Computed values

BEEF-vdW gives tetragonal HfZr3In4N8 [I4mm] (remark: doubtful: it includes the strain energy of another functional's geometry) an E_form of -0.6 eV atom⁻¹.

PET-MAD-S 1.6+D3(BJ) (machine-learned potential) predicts that tetragonal In4GaP5 [I-4] has an E_form of -0.4 eV atom⁻¹.

PET-OMat-S (machine-learned potential) predicts that rhombohedral Sc4RhInGa2 [R-3m] has an E_form of -0.6 eV atom⁻¹.

DFT-HSE06 predicts that monoclinic Co2Pt2Ni7 [C2/m] (remark: doubtful: it includes the strain energy of another functional's geometry) has an E_form of -0.2 eV atom⁻¹.

PET-OMat-S (machine-learned potential) predicts that tetragonal Sr2CaBN3 [P4/mmm] has an E_form of -1.0 eV atom⁻¹.

MACE-MPA-0 (machine-learned potential) gives hexagonal NbAu2 [P6/mmm] an E_form of -0.1 eV atom⁻¹.

DFT-PBEsol predicts that tetragonal Cr2Rh3 [I4/mmm] has an E_form of -0.1 eV atom⁻¹.

MACE-MPA-0 (machine-learned potential) predicts that monoclinic Ag3Al [C2/c] has an E_form of -0.1 eV atom⁻¹.

Experiment gives SrO2 (I4/mmm) a formation enthalpy of -151.71 kcal/mol. vdW-DF-cx predicts that orthorhombic strontium dioxide [Pnma] (remark: doubtful: it includes the strain energy of another functional's geometry) has an E_form of -2.1 eV atom⁻¹.

DFT-r2SCAN gives monoclinic GaSi2GeC3N [Pm] an E_form of -0.3 eV atom⁻¹.

DFT-HSE06 gives monoclinic Al5N3As2 [C2] an E_form of -0.9 eV atom⁻¹.

DFT-HSE06 predicts that tetragonal Sc2Ta5VRu8 [I4/mmm] (remark: doubtful: it includes the strain energy of another functional's geometry) has an E_form of -0.7 eV atom⁻¹.

DFT-r2SCAN predicts that orthorhombic YMn4Si2 [Cmmm] has an E_form of -0.3 eV atom⁻¹.

PET-MAD-S 1.6+D3(BJ) (machine-learned potential) predicts that InGa3TeSe2S [Pm] has an E_form of -0.6 eV atom⁻¹.

HSE06+D3(BJ) predicts that triclinic HfTiTe6 [P1] (remark: doubtful: it includes the strain energy of another functional's geometry) has an E_form of -0.6 eV atom⁻¹.

GAM gives monoclinic Bi6SeS5Te3 [Cm] (remark: doubtful: it includes the strain energy of another functional's geometry) an E_form of -0.1 eV atom⁻¹.